DFT results

[r²SCAN] SiC [F-43m], substitutional N on the C site at the Si-core 90° Shockley partial, Burgers vector 1/6⟨112⟩, line along ⟨110⟩, glide plane (111), core structure: glide set, with the double-period reconstruction, one defect per 12.3 Å of line (remark: this method missed its lab check in Si): binding energy to the dislocation (positive if they attract, Fermi level 0.52 eV above the valence band) = 0.36 eV, binding energy to the dislocation (positive if they attract, Fermi level 1.72 eV above the valence band) = 0.36 eV
[r²SCAN] Ge [Fd-3m], interstitial Li at the perfect screw dislocation, Burgers vector 1/2⟨110⟩, line along ⟨110⟩, core structure: glide set, reconstructed with a double period, one defect per 16.1 Å of line (remark: this method missed its lab check in Si; the clean core has a lower form, which was corrected for; the clean dislocation would itself be charged): binding energy to the dislocation (positive if they attract, charge +1) = 0.43 eV
[HSE06 on r2SCAN geometries] Si [Fd-3m], Cr on Si's site at the 90° Shockley partial, Burgers vector 1/6⟨112⟩, line along ⟨110⟩, glide plane (111), core structure: glide set, with the single-period reconstruction, one defect per 15.4 Å of line (remark: the same calculation in r2SCAN missed its lab check): binding energy to the dislocation (positive if they attract, Fermi level at mid-gap, charge -1 at the core and 0 in the bulk) = 1.28 eV, binding energy to the dislocation (positive if they attract, charge 0) = 1.13 eV, binding energy to the dislocation (positive if they attract, charge -1) = 1.58 eV
[r²SCAN] AlN [P63mc], interstitial O at the threading screw (c-type) dislocation, Burgers vector [0001], line along [0001], lowest core structure found, one defect per 10.0 Å of line (remark: this method missed its lab check in Si): binding energy to the dislocation (positive if they attract, Fermi level 1.18 eV above the valence band) = 6.62 eV, binding energy to the dislocation (positive if they attract, Fermi level 3.33 eV above the valence band) = 5.86 eV
[dielectric-dependent r2SCAN hybrid on r2SCAN geometries] GaAs [F-43m], substitutional As on the Ga site at a perfect screw dislocation, Burgers vector 1/2⟨110⟩, line along ⟨110⟩, core structure: glide set, reconstructed with a double period, one defect per 16.0 Å of line (remark: the same calculation in r2SCAN missed its lab check in Si): binding energy to the dislocation (positive if they attract, Fermi level at mid-gap, charge 0 at the core and +1 in the bulk) = 1.35 eV
[PBEsol] Ta [Im-3m], substitutional Mo on the Ta site at the 1/2⟨111⟩ 71° mixed dislocation, Burgers vector 1/2⟨111⟩, line along ⟨111⟩, glide plane (110), one defect per 8.5 Å of line (remark: the same calculation in r2SCAN missed its lab check): binding energy to the dislocation (positive if they attract) = 0.12 eV
[dielectric-dependent r2SCAN hybrid on r2SCAN geometries] GaN [P63mc], Ga-site Be at a c-type TSD, Burgers vector [0001], line along [0001], lowest core structure found, one defect per 10.4 Å of line (remark: the same calculation in r2SCAN missed its lab check in Si; the core shifts or is rebuilt, so it depends on the defects' spacing): binding energy to the dislocation (positive if they attract, Fermi level at mid-gap, charge +1 at the core and -1 in the bulk) = 1.91 eV
[RPBE on PBEsol geometries] W [Im-3m], Os substituting for W at a ⟨100⟩ edge dislocation, Burgers vector ⟨100⟩, line along ⟨011⟩, glide plane (011), one defect per 8.9 Å of line (remark: the same calculation in r2SCAN missed its lab check): binding energy to the dislocation (positive if they attract) = 1.48 eV
[RPBE on PBEsol geometries] Ti [P63/mmc], Mo on Ti's site at the prismatic ⟨a⟩ edge dislocation, Burgers vector 1/3⟨11-20⟩, line along [0001], glide plane (1-100), one defect per 9.2 Å of line (remark: the same calculation in r2SCAN missed its lab check in other metals): binding energy to the dislocation (positive if they attract) = 0.77 eV